Simulation summary

eta-Ni3Ti (P6_3/mmc, #194) | r2SCAN meta-GGA | a-axis length 5.052 angstrom | unit cell dimension c 8.238 angstrom [measured: a = 5.11, c = 8.33 Å (DO24)]
amorphous WO3 with 4.1 OH/nm² (model of the native oxide on W), reaction SiMe2(NMe2)2 → SiMe2(NMe2)* + NMe2* (SiMe2(NMe2)2 = bis(dimethylamino)dimethylsilane), 1.46 nm² cell | rev-vdW-DF2//r²SCAN+rVV10 (remark: r2SCAN+rVV10 missed its lab check on barriers; one patch of a glass that a learned potential made) | activation energy from the adsorbed state 0.70 eV | ETS relative to the separated reactants -0.38 eV
(111) face of bare gold, ordered monolayer of the phosphonic acid C12H27O3P (R-PO(OH)2 → RPO3* + H2, R = dodecyl), 4.58 molecules per nm², 1 per cell | rev-vdW-DF2 (remark: without the herringbone reconstruction) | number of gauche torsions along the tails, Ng 0 per cell | mean number of adsorbate–substrate bonds 3 per molecule | average length of the bonds between the molecule's oxygen and surface gold 2.13 angstrom
bilayer of α-In2Se3-type In2S3 (fourfold side up) on α-In2Se3-type In2S3 (fourfold side down) midway between AbBcA BaCcB and AbBcA CbAaC stacking, sites lettered from the bottom, anions in capitals, in an applied vertical field D/ε0, positive upward, atoms held fixed | rev-vdW-DF2 (remark: not checked against measurements) | energy relative to AbBcA BaCcB stacking at -2 V/nm 22.12 meV per unit cell | energy relative to AbBcA BaCcB stacking at -1 V/nm 22.25 meV per unit cell | energy relative to AbBcA BaCcB stacking at -0.4 V/nm 22.31 meV per unit cell | energy relative to AbBcA BaCcB stacking at 0 V/nm 22.35 meV per unit cell | energy relative to AbBcA BaCcB stacking at 0.4 V/nm 22.38 meV per unit cell | energy relative to AbBcA BaCcB stacking at 1 V/nm 22.41 meV per unit cell
dissociation of SeO2(OH)2 into SeO(OH)2 and O in the gas phase | B2GP-PLYP-D3(BJ)//ωB97X-D3(BJ) (remark: not checked against measurements) | dissociation energy at 0 K 2.41 eV
the reaction CH3CN* → CH2CN* + H* on Cu(111) | optB88-vdW//rev-vdW-DF2 (remark: the same calculation in rev-vdW-DF2 missed its lab check) | intrinsic activation energy of the surface step, from the adsorbed reactant 1.34 eV | transition-state energy referenced to the vapour-phase reactant 0.84 eV
amorphous 1:3:6 indium-gallium-zinc oxide, Zn atom (bonded to 4 O; 3.46 Å from the defect) at an O vacancy holding two H (charge 0; as two H on metals; the missing O was bonded to 1 In, 1 Ga and 1 Zn; nearest metals Ga at 2.2 Å, Zn at 2.2 Å, In at 2.3 Å, Zn at 3.3 Å and Zn at 3.5 Å) | LAK on r²SCAN geometries (remark: such values missed their lab check; a learned potential made the glass) | ⁶⁷Zn NQCC (C_Q) -18.7 MHz
interstitial H near the SiO2/Si(001) interface, 7.1 Å into the Si from interface 1, bonded to 2 Si at charge +1, bonded to 1 Si at charge -1 | HSE06 hybrid DFT (remark: one site in one model; a metastable level; this method missed its lab check) | vertical transition level relative to the Si valence band maximum, q = +1 → 0 1.01 eV | E_rel (q: +1 → 0, after the vertical transition) 0.08 eV | vertical transition level relative to the Si valence band maximum, q = 0 → +1 0.84 eV | E_rel (q: 0 → +1, after the vertical transition) 0.08 eV | 1D configuration coordinate offset ΔQ, charge states +1/0 1.1 amu^½ Å
HCO(ads) → CO(ads) + H(ads) on the Rh(111) surface | r²SCAN+rVV10//rev-vdW-DF2 (remark: the same calculation in rev-vdW-DF2 missed its lab check; the slab's lower magnetic state isn't used) | intrinsic activation energy of the surface step, from the adsorbed reactant 0.31 eV
O/TiN(111) (1 ML in bulk-continuation N sites, 1/3 of the O present as OH), surface O atom (bonded to 3 Ti, and to Hf of the adsorbate; 0.1 Å above the adsorbate-free surface's top heavy atom) beside intact adsorbed HfF4, coverage 1.08 per nm² | r²SCAN+rVV10 (remark: an idealized termination) | min. O-Ti bond distance 2.09 angstrom | largest bonded O–Ti distance 2.10 angstrom | surface–adsorbate O–Hf bond length 2.22 angstrom
monoclinic zirconium(IV) oxide, Rh_Zr defect, in its lowest form at each charge | HSE06 hybrid DFT (remark: not checked against measurements) | relaxation volume in charge state 0 -2.3 Å^3
Nb2CS MAX phase (P6_3/mmc, #194), r2SCAN structure | PBEsol + Boltzmann transport with a constant mean free path (remark: not checked against measurements) | transverse orbital magnetoresistance Δρ/ρ at Bλ = 100 T nm (averaged over three axes) 2.0 % | transverse orbital magnetoresistance Δρ/ρ at Bλ = 1000 T nm (averaged over three axes) 52 % | orbital Δρ/ρ (B ∥ I, three-axis average, Bℓ = 100 T nm) 0.64 % | orbital Δρ/ρ (B ∥ I, three-axis average, Bℓ = 1000 T nm) 12 %
a-Ga-Zn-O (cation ratio Ga:Zn = 2:1), O atom (bonded to 3 Ga; 2.69 Å from the defect) at an O vacancy holding two H (charge 0; as two H on metals; the missing O was bonded to 3 Ga; nearest metals Ga at 1.9 Å, Ga at 2.0 Å, Ga at 2.4 Å, Ga at 3.3 Å and Ga at 3.4 Å) | HSE06 on r²SCAN geometries (remark: such values missed their lab check; a learned potential made the glass) | ¹⁷O quadrupolar coupling constant C_Q 6.14 MHz
InGaZnO4 in a low-density amorphous state at 5.53 g/cm³, Zn atom (neighbours O at 1.84 and 1.86 Å; nearest metal Ga at 2.56 Å; 1.8 Å from the defect) at an O vacancy (charge +1; the missing O was bonded to 2 Ga and 2 Zn; nearest metals Zn at 1.8 Å, Ga at 2.1 Å, Ga at 2.4 Å, Zn at 2.6 Å and Ga at 3.1 Å) | LAK on r²SCAN geometries (remark: a learned potential made the glass; this form is never the stable one in HSE06) | Ns↑ − Ns↓ in the atom's PAW sphere 0.042 electrons | p-projected spin density integrated over the atomic PAW sphere 0.064 electrons | l = 2 spin population in the atom's PAW augmentation sphere 0.030 electrons
zircon (ZrSiO4), P_Zr defect | HSE06 hybrid DFT (remark: this method missed its lab check) | max. stable charge state q 1 e
NH2/NH-terminated amorphous Si3N4 (4.3 NH2/nm², 4.3 NH/nm²), bis(cyclopentadienyl)dihydridomolybdenum adsorbed, 1.16 nm² cell, gas at 10 Pa | transition-state theory on optB88-vdW//r²SCAN+rVV10 (remark: not checked against measurements; one patch of a glass that a learned potential made; the slab has a lower form) | log10 θ_mol,eq (fractional, non-reactive) at 250 °C -4.9